compound	system	method	remark	result
HCOOH(ads) → COOH(ads) + H(ads) on Mo(110) at an O precoverage of 10.7 nm⁻²	lateral cell area: 1.12 nm²	harmonic transition-state theory on optB88-vdW//rev-vdW-DF2	the same calculation in rev-vdW-DF2 missed its lab check on clean surfaces' barriers; the layer rearranges into a lower form than its reference; the layer has a lower arrangement that the search missed; the barrier may be far too high, as the path may not begin at the reactant's lowest pose; counts from the reactant's rearranged layer; the top may be too high, as its layer is in a higher form than the reactant's	log10 of the forward rate coefficient in s⁻¹ at 200 °C 4.7; log10 of the forward rate coefficient in s⁻¹ at 300 °C 6.1; log10 of the forward rate coefficient in s⁻¹ at 400 °C 7.0; common logarithm of the rate constant of the back reaction in s⁻¹ per site, at 300 °C and unit coverages 0.7
reaction H2* + Cl* → HCl* + H* on Ir(111) precovered with 5.8 I per nm²	lateral cell area: 1.03 nm²	harmonic transition-state theory on rev-vdW-DF2	this method missed its lab check on clean surfaces' barriers; an adsorbed state may be short-lived; only a state on top of the layer, and a chemisorbed one may have been missed	common logarithm of the rate constant of the forward reaction in s⁻¹ per site, at 200 °C and unit coverages 4.5; common logarithm of the rate constant of the forward reaction in s⁻¹ per site, at 300 °C and unit coverages 5.5; common logarithm of the rate constant of the forward reaction in s⁻¹ per site, at 400 °C and unit coverages 6.1
reaction Ru(cymene)(chd)* + O* → Ru(chd)* + cyclo[C(CH(CH3)2)CH(O)CHC(CH3)CHCH]* on Ru(0001)	chd: 1,3-cyclohexadiene, cymene: p-cymene	harmonic transition-state theory on rev-vdW-DF2	this method missed its lab check on barriers; only an estimate, as no saddle converged	common logarithm of the rate constant of the forward reaction in s⁻¹ per site, at 200 °C and unit coverages -4.4; common logarithm of the rate constant of the forward reaction in s⁻¹ per site, at 300 °C and unit coverages -1.5; common logarithm of the rate constant of the forward reaction in s⁻¹ per site, at 400 °C and unit coverages 0.6; common logarithm of the rate constant of the back reaction in s⁻¹ per site, at 300 °C and unit coverages -11.3
decomposition of surface-bound CCCC to 2 surface-bound C2 fragments on the Rh(211) facet	-	harmonic transition-state theory on r²SCAN+rVV10//rev-vdW-DF2	the same calculation in rev-vdW-DF2 missed its lab check on barriers; the slab's lower magnetic state isn't used	log10 of the forward rate coefficient in s⁻¹ at 200 °C 6.3; log10 of the forward rate coefficient in s⁻¹ at 300 °C 7.6; log10 of the forward rate coefficient in s⁻¹ at 400 °C 8.5; common logarithm of the rate constant of the back reaction in s⁻¹ per site, at 300 °C and unit coverages -0.3